{"compound": "AlInPAs", "space_group": "Pm", "method": "DFT (LDA)", "remark": "doubtful: it includes the strain energy of another functional's geometry", "alloy formation enthalpy from the Pmn21 parent compounds In₂PAs and Al₂PAs [meV/atom]": 11.01}